With HSE06-D3(BJ)//r²SCAN+rVV10 with a CCSD(T) cluster correction, we obtain for the etch step (*O)2SiF2 + HF(g) + HF(g) → (*O)SiF3 + *OH + HF(g) (HF breaking the Si-O back bond, with a second HF as the proton's relay) on non-crystalline SiO2 bearing 4.1 fluorine atoms per nm² (attack on the 1.61 Å bond of the Si with pre-reaction bonds to F (1.56, 1.58 Å) and O (1.60, 1.61 Å), in a cell of 1.45 nm²) (remark: r2SCAN+rVV10 missed its lab check on barriers; one patch of a glass that a learned potential made; one site of one small amorphous model; the surface is metastable, as it has a lower form) a transition-state energy (relative to the separated reactants) of 0.35 eV and a reverse barrier (from the adsorbed products) of 1.10 eV. With optB88-vdW//r²SCAN+rVV10, we obtain for the reaction [C5H9O2]* + Mo(CO)6 → [C5H9O2]Mo(CO)5* + CO at a full inhibitor layer of pivalic acid (bound by tBuCOOH + OH* → C5H9O2* + H2O; 3.6 per nm²) on a-Al2O3 with a surface OH coverage of 7.2 per nm² (1.11 nm² periodic slab model) (remark: not checked against measurements; one patch of a glass that a learned potential made; the slab has a lower form) a transition-state energy (relative to the separated reactants) of 1.23 eV, an activation barrier (from the adsorbed state) of 1.73 eV, a reaction energy (from the separated reactants to the adsorbed products) of 0.84 eV and a reaction energy (from the separated reactants to the separated products) of 1.05 eV. Calculations on the reaction N-H* + Hf(NMe2)4 → N-Hf(NMe2)3* + HNMe2 (Hf(NMe2)4 = tetrakis(dimethylamido)hafnium) at a full inhibitor layer of acetic acid (bound by AcOH + NH2* → C2H3O2* + NH3; 4.3 per nm²) on amorphous Si3N4 with 4.3 NH2 and 4.3 NH per nm² (1.16 nm² cell) with optB88-vdW//r²SCAN+rVV10 (remark: not checked against measurements; its edge-sharing tetrahedra may be unusually reactive; one patch of a glass that a learned potential made; the slab has a lower form) yield a transition-state energy (relative to the separated reactants) of 0.24 eV, an activation barrier (from the adsorbed state) of 1.33 eV, a shift of the transition-state energy by the inhibitor (inhibited less uninhibited surface, each at its best site) of 1.18 eV, a reaction energy (from the separated reactants to the adsorbed products) of -0.13 eV and a reaction energy (from the separated reactants to the separated products) of -0.29 eV. With rev-vdW-DF2//r²SCAN+rVV10, we obtain for the reaction Hf(MeCp)2Me(OMe) → C14H19HfO* + H* (by C-H scission; Hf(MeCp)2Me(OMe) = methoxo(methyl)bis(methylcyclopentadienyl)hafnium) at a full inhibitor layer of acetylacetone (enol) (bound by Hacac → C5H7O2* + ½ H2; 2.5 per nm²), less one molecule per cell, on Ru(0001) (clean surface) (1.57 nm² periodic slab model) (remark: not checked against measurements) a transition-state energy (relative to the separated reactants) of 0.15 eV, an activation barrier (from the adsorbed state) of 1.12 eV, a shift of the transition-state energy by the inhibitor (inhibited less uninhibited surface, each at its best site) of 1.87 eV and a reaction energy (from the separated reactants to the adsorbed products) of -0.43 eV. With rev-vdW-DF2//r²SCAN+rVV10, we obtain for the reaction Hf(NMe2)4 → Hf(NMe2)3* + NMe2* (Hf(NMe2)4 = tetrakis(dimethylamido)hafnium) at a full inhibitor layer of acetic acid (bound by AcOH → C2H3O2* + ½ H2; 7.4 per nm²) on bare W(110) (1.48 nm² cell) (remark: not checked against measurements; from a constrained structure, not a true saddle; the inhibitors move aside, over an unknown barrier) a transition-state energy (relative to the separated reactants) of 6.14 eV, an activation barrier (from the adsorbed state) of 6.64 eV and a shift of the transition-state energy by the inhibitor (inhibited less uninhibited surface, each at its best site) of 9.14 eV. With r²SCAN+rVV10, we obtain for the reaction [C6H13S]* + HfCp(NMe2)3 → NMe2* + [C6H13S]Hf(C5H5)(NMe2)2 (HfCp(NMe2)3 = (cyclopentadienyl)tris(dimethylamido)hafnium) at a full inhibitor layer of hexanethiol (bound by HexSH + OH* → C6H13S* + H2O; 4.2 per nm²), less one molecule per cell, on amorphous HfO2 with 6.7 OH per nm² (1.19 nm² cell) (remark: not checked against measurements; from a constrained structure, not a true saddle; one patch of a glass that a learned potential made) a transition-state energy (relative to the separated reactants) of 0.68 eV and an activation barrier (from the adsorbed state) of 1.59 eV. With optB88-vdW//r²SCAN+rVV10, we obtain for the reaction MoCp2H2 → MoH2(C5H5)* + C5H5* (MoCp2H2 = bis(cyclopentadienyl)dihydridomolybdenum) at a full inhibitor layer of butanethiol (bound by BuSH → C4H9S* + ½ H2; 5.6 per nm²), less one molecule per cell, on bare TiN(100) (1.78 nm² cell) (remark: not checked against measurements; from a constrained structure, not a true saddle; the inhibitors move aside, over an unknown barrier; the reference layer relaxed to a lower form) a transition-state energy (relative to the separated reactants) of 2.88 eV, an activation barrier (from the adsorbed state) of 3.55 eV and a shift of the transition-state energy by the inhibitor (inhibited less uninhibited surface, each at its best site) of 4.83 eV.